Calculated properties

Task: estimate the r2SCAN result for HfTiGaC [P3̄m1].
Answer: ρ 8.55 g cm⁻³, E_hull (compound itself excluded from the hull) 44 meV per atom, cohesive energy per atom 6.19 eV/atom and electronic DOS g(EF) 0.30 per eV per atom